Computed values

Ge2SiN4 (space group Cc), -3% biaxial strain in the (010) plane; PBE0@PBE; theoretical VBM–CBM gap 4.89 eV
PtPb2 (space group P31m); r2SCAN; theoretical VBM–CBM gap 0.00 eV
antimony trisulfide (Sb2S3) (space group R-3m); GW (G₀W₀@PBE); theoretical VBM–CBM gap 0.40 eV; vs lab value: Sb2S3 (Pnma): band gap 1.62 eV
Ta5As4 (space group I4/m), on the lattice of Mo5As4; LDA; theoretical VBM–CBM gap 0.00 eV